Simulation summary

According to SevenNet-l3i5 (machine-learned potential), the (11-20) surface of ScV2N2Br (P-6m2) (7.8 Å film) has a surface energy of 0.31 J/m2. At the DFT (PBE) level, a neutral vacancy on the silicon sublattice (VSi) in cubic HfPtSi (F-43m) (24-atom cell) shows a mean outward shift of the defect site's first shell of neighbours of 0.075 Å and a largest shift of a host atom of 0.075 Å. At the DFT (PBE) level, the (010) surface of Sc2TiSiO7 (Cm) (8.8 Å film) shows an electron affinity of 2.57 eV. At the DFT (PBEsol) level, Ti2NbVO8 (Cmm2) shows a density of 4.811 g/cm³, a mean distance to the nearest neighbour of 1.949 Å, a lattice constant a of 6.530 Å, a lattice constant b of 6.562 Å, a lattice constant c of 5.922 Å and a mean distance from V to its 6 nearest neighbours of 1.960 Å.